Calculated properties

NaLiSe (sodium lithium selenide) [No. 62]; r2SCAN meta-GGA; effective mass of electrons: 0.27 mₑ
Li2PuI6 [P-31m]; r2SCAN+rVV10; effective mass of electrons: 10.00 mₑ